With r2SCAN+rVV10 shifted to the HSE06 gap, we obtain for C6H16N2O7P2Zn (P-1, No. 2) an energy at which direct absorption first reaches 1 per micrometre of 7.18 eV, a computed energy difference ΔE (absorption onset minus band gap) of 0.35 eV, an energy at which direct absorption first reaches 10 per micrometre of 7.78 eV, a direct absorption coefficient at 589 nm of 0.00 per μm and a photovoltaic efficiency limit of a 0.5 μm film from direct optical transitions of 0.0 %.
Calculations on CdCl2 (cadmium(II) chloride) (R-3m, No. 166) with r2SCAN+rVV10 yield an average electron effective mass of 0.38 m₀.
With r²SCAN, we obtain for AgAuTiZn (F-43m, No. 216) an absorptive part of the interband relative permittivity at 0.5 eV of 17, an absorptive part of the interband relative permittivity at 0.75 eV of 48, an absorptive part of the interband relative permittivity at 1 eV of 46, an absorptive part of the interband relative permittivity at 1.25 eV of 26, an absorptive part of the interband relative permittivity at 1.5 eV of 16 and an absorptive part of the interband relative permittivity at 2 eV of 11.
With r²SCAN, we obtain for CuMgNiSc (F-43m, No. 216) a real permittivity ε′ at 633 nm of -5.3 and an imaginary part of the dielectric constant at a wavelength of 633 nm of 9.3.
With r2SCAN+rVV10, we obtain for Cl6RhTl2 (R-3, No. 148) a N_6s(EF) of Tl in states/(eV·Tl atom) of 0.31, a N_6p(EF) of Tl in states/(eV·Tl atom) of 0.034, a N_4d(EF) of Rh in states/(eV·Rh atom) of 1.85 and a N_3p(EF) of Cl in states/(eV·Cl atom) of 0.39.
With r²SCAN, we obtain for CaLaRh4Sn2 (P-6m2, No. 187) an electronic density of states at the Fermi level N(EF) of 0.57 per eV per atom.
With r²SCAN, we obtain for CaMg2 (Fd-3m) an E_form of -0.13 eV/atom. Measurements on CaMg2 (C14 Laves, P63/mmc) find a formation enthalpy of -42 kJ/mol, or -0.145 eV/atom.
Calculations on Ba2Hf3Se8 (C2/m, No. 12) with r2SCAN+rVV10 yield a band gap pressure coefficient of -48.7 meV/GPa, a computed bandgap volume deformation potential αV of 2.20 eV, a computed V(∂Eg^dir/∂V) of 2.03 eV and a bulk modulus of elasticity of 45.1 GPa.
Calculations on cinnabar (mercuric sulfide) (P3221, No. 154) with GW (G0W0 from r2SCAN) yield a computed Eg^dir of 2.40 eV, a quasiparticle weight at the valence band maximum of 0.76, a CBM quasiparticle weight Z of 0.79, a computed band gap with SOC of 2.34 eV and a computed lowest direct energy gap with spin–orbit effects of 2.40 eV. In the lab, HgS (P3221) shows a band gap of 2.1 eV (red HgS) and a band gap of 2.0 eV (α (cinnabar, hexagonal)).
Calculations on Br4CuFe (C2221, No. 20) with HSE yield a computed Eg^dir of 2.02 eV.
Calculations on AgAuNiO4 (Imma, No. 74) with HSE yield a largest unsigned sphere-projected magnetic moment among nickel sites of 1.69 μ_B.
With r²SCAN, we obtain for SrCuVSe3 (P21/m) a density ρ of 5.49 g/cm^3.